Q: What does r²SCAN give for Zr3NbAl2C2 in P3m1?
A: The mean atomic volume is 17 Å3/atom.

Q: What does r2SCAN+rVV10 give for C16H28N2NiO10S4 in P-1?
A: The mean atomic volume is 9 Å3/atom.

Task: estimate the r²SCAN result for Au<sub>2</sub>CuSr<sub>6</sub> in Pnnm.
Answer: mean atomic volume 41 Å3/atom

Q: What does r2SCAN+rVV10 give for Bi<sub>2</sub>SrZn<sub>2</sub> in P-3m1?
A: The mean atomic volume is 29 Å3/atom.

Task: estimate the r²SCAN result for Na2IrAgH6 in P-3m1.
Answer: mean atomic volume 13 Å3/atom

Task: estimate the r²SCAN result for Si<sub>2</sub>SnY<sub>5</sub> in I4/mcm.
Answer: mean atomic volume 26 Å3/atom

Task: estimate the r²SCAN result for MnNi<sub>9</sub>Y<sub>2</sub> in P4/mmm.
Answer: mean atomic volume 13 Å3/atom

Q: What does r²SCAN give for Pd6Pt3Al in P21/m?
A: The mean atomic volume is 15 Å3/atom.

Task: estimate the r²SCAN result for Au<sub>3</sub>Ba<sub>2</sub>P in Pmm2.
Answer: mean atomic volume 27 Å3/atom

Task: estimate the r2SCAN+U+rVV10 result for I<sub>7</sub>Mn<sub>3</sub>Se in P3m1.
Answer: mean atomic volume 32 Å3/atom

Q: What does r²SCAN give for InLaMgSr in P4mm?
A: The mean atomic volume is 33 Å3/atom.

Task: estimate the r2SCAN+rVV10 result for EuYbInS4 in Pnma.
Answer: mean atomic volume 26 Å3/atom